compound & space group & functional & transverse speed of sound in a polycrystal [km/s] & elastic Debye temperature [K] \\
\hline
Ag1 Au2 Na1 Se2 & C2/m & PBEsol & 1.023 & 116.5 \\